Calculated properties

r2SCAN predicts that BaSrAg<sub>3</sub> (Cmcm) has a 5p orbital population per Ba atom (occupied states) of 6.0, an occupied Ba 5p band center relative to the Fermi level of -14.20 eV, a 4d orbital population per Ag atom (occupied states) of 9.9 and an occupied Ag 4d band center relative to the Fermi level of -4.93 eV.

r2SCAN+U+rVV10 predicts that Cs<sub>2</sub>KCr<sub>2</sub>Br<sub>7</sub> (I4/mmm) has a 4p orbital population per Br atom (occupied states) of 5.6 and an occupied Br 4p band center relative to the Fermi level of -3.36 eV.

r2SCAN gives Zr<sub>6</sub>ZnGa<sub>5</sub> (Immm) a 4p orbital population per Ga atom (occupied states) of 2.3 and an occupied Ga 4p band center relative to the Fermi level of -2.68 eV.

r2SCAN gives Hf<sub>3</sub>Ir<sub>2</sub>Sn<sub>3</sub> (P-62m) a 5p orbital population per Sn atom (occupied states) of 2.8 and an occupied Sn 5p band center relative to the Fermi level of -3.76 eV.

r2SCAN+rVV10 gives Ta<sub>4</sub>NbSe<sub>10</sub> (R3m) a 5d orbital population per Ta atom (occupied states) of 3.9, a 4d orbital population per Nb atom (occupied states) of 4.0, an occupied Nb 4d band center relative to the Fermi level of -2.94 eV, a 4p orbital population per Se atom (occupied states) of 4.3 and an occupied Se 4p band center relative to the Fermi level of -3.14 eV.

r2SCAN predicts that FeRh<sub>6</sub>Ir (P4/mmm) has a 3d orbital population per Fe atom (occupied states) of 6.4, an occupied Fe 3d band center relative to the Fermi level of -3.67 eV, a 4d orbital population per Rh atom (occupied states) of 8.2, an occupied Rh 4d band center relative to the Fermi level of -3.11 eV, a 5d orbital population per Ir atom (occupied states) of 7.8 and an occupied Ir 5d band center relative to the Fermi level of -3.74 eV.

r2SCAN+rVV10 predicts that bismuth monotelluride (BiTe) (P-3m1) has a 6s orbital population per Bi atom (occupied states) of 1.9, an occupied Bi 6s band center relative to the Fermi level of -11.25 eV, a 6p orbital population per Bi atom (occupied states) of 2.8, a 5s orbital population per Te atom (occupied states) of 1.9, an occupied Te 5s band center relative to the Fermi level of -11.47 eV and a 5p orbital population per Te atom (occupied states) of 4.3.

r2SCAN+rVV10 predicts that Tl5ICl4 (C2/m) has a 6s orbital population per Tl atom (occupied states) of 1.9, a mean energy of the filled thallium 6s states measured from the valence band edge of -3.74 eV, a 6p orbital population per Tl atom (occupied states) of 0.8, a 5p orbital population per I atom (occupied states) of 5.2, a mean energy of the filled iodine 5p states measured from the valence band edge of -1.43 eV and a 3p orbital population per Cl atom (occupied states) of 5.4.

r2SCAN+U gives BiMn<sub>2</sub>O<sub>5</sub> (Pbam) a 2p orbital population per O atom (occupied states) of 5.0 and a mean energy of the filled oxygen 2p states measured from the valence band edge of -3.34 eV.

r2SCAN predicts that Zr3NiPt2ZnIn2 (Amm2) has a 3d orbital population per Zn atom (occupied states) of 9.9, an occupied Zn 3d band center relative to the Fermi level of -7.20 eV, a 5s orbital population per In atom (occupied states) of 1.2, an occupied In 5s band center relative to the Fermi level of -6.25 eV, a 5p orbital population per In atom (occupied states) of 2.5 and an occupied In 5p band center relative to the Fermi level of -3.01 eV.

r2SCAN+rVV10 predicts that NaPbBiBr<sub>6</sub> (P-31c) has a 6s orbital population per Pb atom (occupied states) of 2.0, a mean energy of the filled lead 6s states measured from the valence band edge of -6.26 eV, a 6p orbital population per Pb atom (occupied states) of 1.4, a 6s orbital population per Bi atom (occupied states) of 2.0, a mean energy of the filled bismuth 6s states measured from the valence band edge of -9.45 eV and a 6p orbital population per Bi atom (occupied states) of 2.0.

r2SCAN predicts that LaIn<sub>6</sub>Sn (Cmmm) has a 5p orbital population per In atom (occupied states) of 1.7, an occupied In 5p band center relative to the Fermi level of -3.15 eV, a 5s orbital population per Sn atom (occupied states) of 1.4, an occupied Sn 5s band center relative to the Fermi level of -6.94 eV, a 5p orbital population per Sn atom (occupied states) of 2.4 and an occupied Sn 5p band center relative to the Fermi level of -2.86 eV.

r2SCAN gives Y<sub>4</sub>Ni<sub>2</sub>C<sub>5</sub> (Pmm2) a 4d orbital population per Y atom (occupied states) of 2.0, an occupied Y 4d band center relative to the Fermi level of -3.10 eV, a 3d orbital population per Ni atom (occupied states) of 8.7, an occupied Ni 3d band center relative to the Fermi level of -2.51 eV, a 2p orbital population per C atom (occupied states) of 3.3 and an occupied C 2p band center relative to the Fermi level of -4.30 eV.

r2SCAN gives La<sub>2</sub>GaSn<sub>8</sub> (P4/mmm) a 5d orbital population per La atom (occupied states) of 2.4, an occupied La 5d band center relative to the Fermi level of -2.62 eV, a 4f orbital population per La atom (occupied states) of 0.2, an occupied La 4f band center relative to the Fermi level of -1.29 eV, a 4s orbital population per Ga atom (occupied states) of 1.5 and an occupied Ga 4s band center relative to the Fermi level of -5.16 eV.

r2SCAN predicts that Sr<sub>2</sub>GdRuO<sub>6</sub> (I4/m) has a 5d orbital population per Gd atom (occupied states) of 1.4, a mean energy of the filled gadolinium 5d states measured from the valence band edge of -3.18 eV, a 4f orbital population per Gd atom (occupied states) of 7.1, a mean energy of the filled gadolinium 4f states measured from the valence band edge of -2.40 eV, a 4d orbital population per Ru atom (occupied states) of 5.5 and a mean energy of the filled ruthenium 4d states measured from the valence band edge of -4.24 eV.

r2SCAN predicts that CaCuPuSe3 (Cmcm) has a 3d orbital population per Cu atom (occupied states) of 9.7, a mean energy of the filled copper 3d states measured from the valence band edge of -2.56 eV, a 6d orbital population per Pu atom (occupied states) of 2.2, a 5f orbital population per Pu atom (occupied states) of 5.4, a mean energy of the filled plutonium 5f states measured from the valence band edge of -0.96 eV and a 4p orbital population per Se atom (occupied states) of 4.8.